First-principles data

| Formula | System | Method | Remark | log10 of the site-normalized net reaction rate in s⁻¹ at 150 °C, with competing channels neglected | log10 of the site-normalized net reaction rate in s⁻¹ at 250 °C, with competing channels neglected | log10 of the site-normalized net reaction rate in s⁻¹ at 350 °C, with competing channels neglected |
|---|---|---|---|---|---|---|
| amorphous HfO2 with 6.7 OH per nm² | reaction Hf(NMe2)4 → HfC8H24N4(H)* (in which the surface's O-H bond parts, with what it took from the surface in brackets; Hf(NMe2)4 = tetrakis(dimethylamido)hafnium) at a full inhibitor layer of phenylphosphonic acid (bound by PhPO3H2 + OH* → PC6H5O3* + H* + H2O; 3.3 per nm²), less one molecule per cell,, 1.19 nm² cell, gas at 10 Pa | transition-state theory on rev-vdW-DF2//r2SCAN+rVV10 | not checked against measurements; from a constrained structure, not a true saddle; one patch of a glass that a learned potential made; the product can fall back, so it assumes a further step that takes 1 s; the top may be a constrained point on the way into the layer; with estimated vibrations | -12.3 | -13.9 | -15.0 |